First-principles data

formula & space group & case & method & remark & result \\
\hline
AlN(10-10):NH2,H (one NH2 per top Al, one H per top N) + 8.6 HF nm⁻² & - & removal of one surface atom as AlF3(g), 0.93 nm² supercell & HSE06//r2SCAN+rVV10 & not checked against measurements; a rebuilt layer, which a real surface needn't reach; an upper bound & ΔE_removal at the most favorable site found, with any ligands drawn from the surface 3.83 eV \\
H-containing amorphous SiBCN (8 at.% H, simulated as Si28B24N54C8H10) & - & reaction Si-C + CH3OH → Si-OCH3 + H-C of one molecule with one Si-C bond, at a typical Si–C linkage of 1.9 Å, target Si bonded to 3 N and 1 C, leaving C to 2 B and 2 Si, with Si–C–X angles of 99°, 107° and 119° & transition-state theory on r2SCAN+rVV10 & not checked against measurements; the glass is a bond-switching model; other bonds change too; the highest of 2 saddles; includes the molecule's move from another atom, where it may react more easily; no tunnelling or back reaction & log10 of the pre-exponential factor in s⁻¹ at 25 °C, including the zero-point contribution 12.6; log10 of the pre-exponential factor in s⁻¹ at 400 °C, including the zero-point contribution 12.2; log10 of the pre-exponential factor in s⁻¹ at 900 °C, including the zero-point contribution 12.1 \\
Ga3AlP4 & P-43m & Zr on Ga's site, an ordered alloy, with the pure elements as reservoirs & HSE06 hybrid DFT & a hybrid suits this metal reservoir poorly; not checked against measurements & energy of defect formation with the Fermi level at the gap centre 0.64 eV; lowest-formation-energy charge state at midgap 1 e; defect formation energy at the valence band maximum (q = +1) -0.50 eV; defect formation energy at the valence band maximum (q = 0) 0.90 eV; defect formation energy at the valence band maximum (q = -1) 3.11 eV \\
monoclinic HfO2 & P2_1/c & Sn incorporated on the Hf sublattice (SnHf) & DD-RSH-CAM & - & nearest-neighbour Sn–O distance, charge state 0 2.02 Å; Δr(Sn) from the lattice site, q = 0 0.05 Å; nearest-neighbour Sn–O distance, charge state -2 2.10 Å; Δr(Sn) from the lattice site, q = -2 0.16 Å \\
Br/Si(100) at a coverage of 10.2 nm⁻² (substrate initially bare with p(2×2) buckled dimers) & - & recoil ejection of SiBr3 from the surface, center-of-mass impulse on SiBr3 along the outward normal, with its Si atom 1.15 Å below the highest atom and 1 Si-Si bond to the substrate, cell area 1.18 nm², T = 0 K & r2SCAN molecular dynamics & not checked against measurements & est. post-escape outward K.E. of SiBr3 (recoil energy 2.69 eV) 0.10 eV; est. post-escape outward K.E. of SiBr3 (recoil energy 2.911 eV) 0.27 eV; est. post-escape outward K.E. of SiBr3 (recoil energy 3.528 eV) 0.85 eV \\
reactant adduct in the vapor-phase ligand-exchange step MoI4 + SiCl4 → MoClI3 + SiCl3I & - & S = 1 & ωB97M-V//ωB97X-D3(BJ) & not checked against measurements & enthalpy relative to the separated reactants at 298 K -12.2 kJ/mol \\
slab of Pca2_1 Hf0.5Zr0.5O2(111) in contact on both sides with the (111) surface of short-circuited platinum electrodes & - & 6 cation planes thick, ordered alloy, fcc Pt strained to fit the film, abrupt single-domain model, polarization counted from cubic fluorite, with 1 O removed for each outermost cation at its top interface, polarized toward the top interface, at the interface that the polarization points away from & r2SCAN+rVV10 & not checked against measurements; an electrode reconstructed; the film became polar in the plane at an interface & height of the first electrode layer above the film's outermost cations 3.00 Å; electrode rumpling (first atomic layer) 0.18 Å; Bader charge per unit area of the electrode half nearer the interface 0.06 e/nm²; mean QTAIM charge of the outermost O atoms in the film -1.22 e; height of the film's outermost O atom relative to its last cation plane 1.06 Å \\
a shorted capacitor of polar (Pca21) HfO2 (001) between Ti-ended TiN(111) electrodes & - & 8 cation planes thick, rock-salt TiN strained to fit the film, abrupt single-domain model, polarization counted from cubic fluorite, with 1/2 O removed and 1/2 N added for each outermost cation at its top interface, at the bottom electrode & spin-polarized r2SCAN+rVV10 on geometries relaxed without spin & the same calculation in r2SCAN+rVV10 missed its lab check; a band edge is near the Fermi level in r2SCAN+rVV10, so carriers may spill into the film; electrons in the film probably pin an interface's barrier; includes any change in the interface's bonding & change in the interfacial barrier E_C − E_F on ferroelectric switching (P away from minus toward the electrode) -0.28 eV \\
atomic B on the stepped Rh(211) surface & - & 1.4 B atoms/nm², most stable site & rev-vdW-DF2 & - & height of the boron atom over the uppermost atoms of the pristine surface -0.21 Å; d_min(B–Rh) 2.03 Å; Bader charge of the boron atom 0.27 e \\
platinum impurity at the CSL Σ5 (310)[001] symmetric tilt boundary in fcc copper & - & Cu substitutional site, 3.3 Å off the boundary plane, 1 solute/0.81 nm² & r2SCAN meta-GGA & this method missed its lab check & segregation energy from substitutional solution in bulk copper (negative when the solute is bound) 0.00 eV \\
P in place of Al at the coincident-lattice interface between the Al-terminated (001) face of θ-CuAl2 and the N-terminated (0001) face of WC-type TaN & - & A = 1.08 nm² per solute, coincidence lattice of 3:15 surface meshes, azimuthal rotation 15°, TaN strained by 0.1% and -3.7% & RPBE & the same calculation in r2SCAN missed its lab check; an idealized interface, with no sites tried inside the TaN; may depend strongly on the coverage; the conductor would break within itself first; the fracture surfaces are metastable & Rice-Wang embrittlement energy per solute atom, signed negative for embrittlers and positive for cohesion enhancers, solute ending up on the CuAl2 fracture surface -1.09 eV \\
gas-phase ligand exchange NbCp(CO)4 + AlH3 → NbH(CO)4 + AlH2Cp & - & - & ωB97X-D3(BJ) & - & length of the reacting Nb–C bond in the first reactant 2.38 Å; Mayer bond order of the first reactant's reacting niobium–carbon bond 1.92; net charge on the Nb atom in reactant 1 by Hirshfeld partitioning 0.33 e; length of the reacting Al–H bond in the second reactant 1.59 Å; Mayer bond order of the reacting Al-H bond in the second reactant 0.95; aluminum partial charge in reactant 2 (Hirshfeld scheme) 0.49 e \\
clean a-Al2O3 slab & - & surface Al atom (bonded to 3 O, and to Cl of the adsorbate; 0.2 Å below the adsorbate-free surface's top heavy atom) beside intact adsorbed AlCl3, areal coverage of 0.90 per square nanometer & r2SCAN+rVV10 & one small patch, and a learned potential made the glass; partly dissociated, with a bond stretched by over 18%; a bond of the surface opens & smallest bonded Al–O distance 1.68 Å; longest Al-O bond distance 1.78 Å; d(Al–Cl_ads) 2.29 Å \\
B3 AlAs & - & Ti incorporated on the Al sublattice (TiAl), charge-state-specific ground-state geometry & HSE06 hybrid DFT & not checked against measurements & elastic dipole P at charge +1, Fermi level at the valence band maximum, with P_ij = P δ_ij (positive for expansion of the host) 1.5 eV \\
α-cristobalite SiO2(101) slab bearing 4.9 single silanols (≡Si-OH) per square nanometer of surface & - & band of the Si-O stretch of O bonded to Hf and Si (one mode per cell) at the reacting site after the step O-H* + HfCp(NMe2)3 → O-Hf(NMe2)3* + CpH, 1.6 nm² surface cell & DFT (PBEsol) & not checked against measurements; the product may have lower forms; rough, from few k-points & absolute IR intensity A per cell (E ∥ surface, both directions summed) 95 km/mol \\
amorphous SiOCN with 11% H (modelled as Si40O40N18C10H14) & - & reaction Si-N + H2S → Si-SH + H-N of one molecule with one Si-N bond, at one 1.74 Å bond picked for a low transition state, with the attacked Si bonded to 1 O, 1 N and 2 C, and the leaving N to 1 H and 2 Si at angles of 113° and 121° to the bond, with the molecule beside it, before it reacts & r2SCAN+rVV10 & the glass is a bond-switching model & net Bader charge of the silicon atom under attack 2.98 e; net Bader charge on the departing N -1.97 e; Bader charge q of the S from the incoming molecule 0.08 e; q_Bader(transferred H) -0.03 e \\
an O dangling bond (backed by one Si) with Cl in place of the O near the interface of SiO2 on Si0.75Ge0.25(001) strained to Si & - & 5.4 Å into the amorphous SiO2 from interface 1 & HISS & one site in one model; not checked against measurements & ΔE_pass vs. Cl2 and O2 molecules, Fermi level at the Si0.75Ge0.25 midgap (exothermic < 0) -0.36 eV \\
aqueous [Zr(C2H3O2)(OH)2(H2O)5]⁺ & - & dodecahedral, singlet, ligand bound by 1 carboxyl O; ligand, in any protonation state: acetate & B3LYP-D4/C-PCM with no outer waters & - & harmonic wavenumber of the highest-frequency mode 3830 cm⁻¹ \\
MoP & P-6m2 & freestanding 3.02 nm thick membrane with (0001) surface orientation, made, 19 atomic layers thick, Mo-terminated top and bottom, top side covered with 5.5 ordered O adatoms per nm² & r2SCAN meta-GGA & - & adsorption height of O relative to the highest film atom 1.08 Å; closest contact distance from adsorbed oxygen to any molybdenum atom 2.01 Å \\
zircon-type HfSiO4 & - & vacancy–P complex (VO–PSi), charge 0, spin 1/2, about Cs symmetry, nucleus: Si with 4 O at 1.62 to 1.63 Å, 3.59 Å from the atom with the most spin & HSE06 hybrid DFT & this charge is never the stable one & net spin within the atom's Voronoi cell 0.009 electrons; local s-channel spin population (PAW-sphere projection) 0.004 electrons; spin-up minus spin-down p occupation in the atom's PAW sphere 0.002 electrons; d contribution to the site's PAW-sphere spin magnetisation 0.002 electrons \\
Co & Fm-3m & suspended 0.87 nm diameter [110]-oriented nanowire, 14 atoms/cell, 300 K, I ∥ wire axis & r2SCAN on rescaled PBEsol geometries & not checked against measurements; a lower magnetic state may have been missed & ballistic conductance 10.7 G₀; Sharvin conductance per unit cross section G_Sh/A 1.36 ×10¹⁵ S/m²; ballistic conductance per unit area relative to bulk 1.05; conductivity normalised by its bulk value at the same constant τ 1.01; majority-spin fraction of the ballistic conductance 47 % \\
CoCl2* + H* → CoCl* + HCl* step on the (110) surface of CoAl, Al/Co-terminated and precovered with 6.6 H per nm² & - & supercell area of 0.91 nm² & harmonic transition-state theory on optB88-vdW//rev-vdW-DF2 & the same calculation in rev-vdW-DF2 missed its lab check on clean surfaces' barriers; only an estimate, as no saddle converged & 200 °C forward rate constant per site at unit coverages, log10(k/s⁻¹) -0.2; 300 °C forward rate constant per site at unit coverages, log10(k/s⁻¹) 2.3; 400 °C forward rate constant per site at unit coverages, log10(k/s⁻¹) 4.0; log₁₀(k_−1/s⁻¹), reverse step, per site with θ = 1 for each reacting adsorbate, T = 300 °C 10.8 \\
4H-SiC(11-20) with 11.2 HCl nm⁻² adsorbed on the initially clean surface & - & 1.07 nm² supercell & r2SCAN+rVV10 & a rebuilt layer, which a real surface needn't reach; from a provisional projection & mean C–Si back-bond ICOHP on the unmodified surface (bonds that stay intact, surface C later lifted and bonded to 2 added H) -9.20 eV; mean ICOHP after surface treatment for the intact carbon–silicon back bonds of a lifted surface C attached to 2 added H -7.13 eV \\
AlI3* → AlI2* + I* on Al/Ni-terminated NiAl(110) with 3.2 preadsorbed CH2CHCH2 per nm² & - & supercell area of 0.94 nm² & r2SCAN+rVV10//rev-vdW-DF2 & the same calculation in rev-vdW-DF2 missed its lab check on clean surfaces' barriers; the layer rearranges into a higher form than its reference, and a lower one may exist; the surface itself rearranges & energy barrier for the surface reaction from the adsorbed initial state 0.43 eV \\
reaction Ti(N(CH3)2)4* → Ti(N(CH3)2)3* + N(CH3)2* on Si-terminated C54-TiSi2(111) precovered with 8.8 Si per nm² & - & supercell area of 1.82 nm² & rev-vdW-DF2 & this method missed its lab check on clean surfaces' barriers; the surface itself rearranges; the barrier may be far too high, as the path may not begin at the reactant's lowest pose; the search may have missed a lower arrangement of the layer & reverse activation energy relative to the separately adsorbed products 1.19 eV \\
orthorhombic Sb2Se3 & - & interstitial Ar atom (Ar_{i}), under the most favourable growth conditions for the dopant, Δμ_Ar = 0 eV relative to the elemental phase & r2SCAN+rVV10 with HSE06 band edges & a lower state may be missing; not converged with the cell's size; not checked against measurements & defect formation energy at the valence band maximum (q = +1) 2.06 eV; defect formation energy at the valence band maximum (q = 0) 1.56 eV; energy of defect formation with the Fermi level at the gap centre 1.56 eV \\
MgO & Fm-3m & Ge on Mg's site, net spin 0 μB at charge +2 and 1 μB at charge +1 & HISS & one charge is never the lowest (negative U); such values missed their lab check & Franck-Condon photoionization energy for electron release from charge +1 4.78 eV; vertical emission energy for recombination of a valence band hole with the defect in charge state +1 3.03 eV \\
bare Au(100) & - & recoil ejection of Au from the surface, kick along the outward normal to the Au atom, which has 8 Au-Au bonds to the surface and is outermost, 1.35 nm² cell at 0 K, one trajectory after a recoil of 4.465 eV & r2SCAN molecular dynamics & - & normal component of the Au kinetic energy after 24.9 fs 4.14 eV; normal component of the Au kinetic energy after 52.64 fs 3.48 eV; normal component of the Au kinetic energy after 83.38 fs 2.71 eV; normal component of the Au kinetic energy after 112.35 fs 2.06 eV; normal component of the Au kinetic energy after 154.35 fs 1.34 eV; normal component of the Au kinetic energy after 202.35 fs 0.81 eV \\
the reaction (CH3)3CNH2* → CH3C(CH2)(CH3)NH2* + H* on Ir(111) precovered with 1.9 hfac per nm² & - & 1.61 nm² cell, hfac: hexafluoroacetylacetonate & rev-vdW-DF2 & - & d_TS(C-H), breaking bond 1.52 Å; magnitude of the imaginary frequency at the transition state in the rigid-slab approximation 793 cm⁻¹; Q_ads^TS (Bader, net) 0.41 e; ΔE_ZPE‡ for the forward reaction -0.12 eV \\
SiH3(NiPr2) on hydroxylated wurtzite ZnO(0001) (5.6 bridging OH/nm²) & - & undissociated, 0.92 molecules/nm² & RPBE-D3//r2SCAN+rVV10 & not checked against measurements; the slab has an unscreened polarization field; at best metastable, as a reacted form is lower in r2SCAN+rVV10; a bond of the surface opens & ΔE_ads (negative means binding) -1.58 eV \\
reactant complex of the gas-phase protolysis Ir(cod)Cp + HI → Ir(cod)I + CpH & - & singlet; cod: 1,5-cyclooctadiene & r2SCAN-D4//ωB97X-D3(BJ) & not checked against measurements & enthalpy relative to the separated reactants at 298 K -29.7 kJ/mol \\
RuSi & Pm-3m & vanadium diffusion by exchange with a vacancy, substituting for Ru, as a complex with a vacant Ru site & RPBE on r2SCAN geometries & not checked against measurements; an upper bound; activation energies built on it missed their lab check & migration barrier in all three dimensions 3.00 eV; E_saddle,max (solute hops) − E_min (solute–vacancy pair) 2.27 eV \\